orthorhombic CsGdZnTe3 in Cmcm | vdW-DF-cx | formation energy per atom -1.11 eV atom⁻¹
rock-salt CaTe in Fm-3m | optB86b-vdW | formation energy per atom -1.72 eV atom⁻¹; vs experiment: formation enthalpy -263.6 kJ/mol (B1, 298.15 K)
rhombohedral rubidium metaborate in R-3c | vdW-DF-cx | formation energy per atom -2.35 eV atom⁻¹; vs experiment: formation enthalpy -971 kJ/mol (298 K)
tetragonal manganese distannide in I4/mcm | optB88-vdW | formation energy per atom 0.04 eV atom⁻¹; vs experiment: formation enthalpy -27.4 kJ/mol (tetragonal, 298 K)